Computed values

## C14H16CoN6O4S2 (P-1)
r2SCAN+rVV10 results
energy above hull: 189 meV/atom
cohesive energy: 4.84 eV/atom
density: 1.71 g/cm³

## Ba2BiRhO6 (Fm-3m)
DFT (r2SCAN) results
absorption of a small sphere in water (400 to 700 nm): 16 μm²/μm³
absorption of a small sphere in water (700 to 1350 nm): 1.9 μm²/μm³

## Eu<sub>2</sub>(CN<sub>2</sub>)Br<sub>2</sub> (C2/m)
r2SCAN shifted to the HSE06 gap results
onset of direct absorption at 1 per μm: 3.28 eV
calculated onset above band gap: 0.20 eV
onset of direct absorption at 10 per μm: 3.36 eV
direct absorption at 589 nm: 0.00 per μm
efficiency of an ideal solar cell 0.5 μm thick by direct absorption: 2.3 %

## Ni<sub>8</sub>Au (I4/mmm)
DFT (r2SCAN) results
mean interband ε2 from 800 to 2500 nm: 37

## YPtAu<sub>2</sub> (I-4m2)
DFT (r2SCAN) results
nearest neighbours (Pt–Au): 2.94 Å
nearest neighbours (Y–Au): 2.94 Å

## CsLuZnS3 (Cmcm)
r2SCAN+rVV10 results
distance to the next valence band: 0.03 eV

## AgIn<sub>2</sub>SbO<sub>6</sub> (R3)
DFT (r2SCAN) results
electron mass (in the ab plane): 0.20 m_e
electron mass (along c): 0.23 m_e

## Rb<sub>2</sub>PbU<sub>3</sub>S<sub>8</sub> (R3m)
r2SCAN+rVV10 results
site moments (U): 1.90 μB

## CsKTcO<sub>4</sub> (P2<sub>1</sub>/m)
hybrid DFT (HSE06) results
sizes of the largest moments within atomic spheres (Tc): 0.42 μB

## Cr<sub>2</sub>MnSi (Immm)
DFT (r2SCAN) results
shear modulus: 140 GPa
Young's modulus: 321 GPa
Poisson ratio: 0.15
density: 6.89 g/cm³
hydrostatic bulk modulus: 147 GPa
universal anisotropy index: 0.19

## C<sub>10</sub>H<sub>8</sub>N<sub>2</sub> (P2<sub>1</sub>/c)
r2SCAN+rVV10 results
electrons per atom (filled shells, C 2p): 2.7
band centre from the valence band top (filled shells, C 2p): -4.17 eV
electrons per atom (filled shells, H 1s): 0.7
band centre from the valence band top (filled shells, H 1s): -4.97 eV
electrons per atom (filled shells, N 2p): 3.0
band centre from the valence band top (filled shells, N 2p): -4.26 eV

## Ba4Rh2Ag5 (P2/m)
DFT (r2SCAN) results
interband ε2 (3 eV): 9.3
interband ε2 (5 eV): 3.7

## CsLuBeSe<sub>3</sub> (Cmcm)
r2SCAN+rVV10 results
nearest neighbours (Be–Se): 2.23 Å
nearest neighbours (Lu–Se): 2.75 Å
nearest neighbours (Cs–Se): 3.59 Å

## Fe<sub>2</sub>Rh<sub>9</sub>Ir (P4/mmm)
DFT (r2SCAN) results
mean Bader basin volume (Fe): 10.0 Å³
mean Bader basin volume (Rh): 14.2 Å³
mean Bader basin volume (Ir): 15.1 Å³

## C9H14GdN3O10 (P-1)
r2SCAN+rVV10 results
energy of formation: -0.91 eV/atom

## Y<sub>6</sub>SnP<sub>3</sub>S<sub>2</sub> (C2/m)
DFT (r2SCAN) results
elastic constant (C46): -6.9 GPa

## SrPd<sub>4</sub>Au<sub>2</sub> (I4/mmm)
DFT (r2SCAN) results
interband ε2 (3 eV): 11
interband ε2 (5 eV): 4.6

## Ag4Sb (I4/m)
DFT (r2SCAN) results
states at Fermi level with spin-orbit coupling: 0.29 per eV per atom

## BaPdGaSn (R3m)
DFT (r2SCAN) results
interband ε2 (3 eV): 9.8
interband ε2 (5 eV): 5.3

## KLi<sub>2</sub>Cu<sub>3</sub>As<sub>2</sub> (R-3m)
DFT (r2SCAN) results
mean Bader charge (K): 0.77 e
mean Bader charge (Li): 0.89 e
mean Bader charge (Cu): -0.11 e
mean Bader charge (As): -1.11 e

## NiHfTe<sub>2</sub> (Cmce)
r2SCAN+rVV10 results
permittivity at 633 nm (ε1): 6.2
permittivity at 633 nm (ε2): 13

## Cs<sub>4</sub>PaU<sub>3</sub>O<sub>12</sub> (Im-3m)
r2SCAN+U results
electron density of states mass: 4.6 m_e
effective density of conduction states at 300 K: 2.5e+20 per cm³
distance to the next conduction band of its spin: 0.00 eV
hole density of states mass: 41 m_e
effective density of valence states at 300 K: 6.6e+21 per cm³
distance to the next valence band of its spin: 0.00 eV

## Y<sub>3</sub>CuAl<sub>3</sub>Sn<sub>2</sub> (P-62m)
DFT (r2SCAN) results
nearest neighbours (Cu–Al): 2.68 Å
nearest neighbours (Y–Cu): 2.82 Å
nearest neighbours (Al–Sn): 2.92 Å

## Zr<sub>5</sub>Cd<sub>3</sub> (P4/mmm)
DFT (r2SCAN) results
colour CIELAB (L*): 78
colour CIELAB (a*): 1
colour CIELAB (b*): 3
colour CIELAB (C*): 3